DFT results

formula; symmetry; system; theory; theoretical E_gap [eV]
tetragonal BeLi2Cl4; I-42m, #121; same cell size and shape as BeLi2Br4; HSEsol; 6.88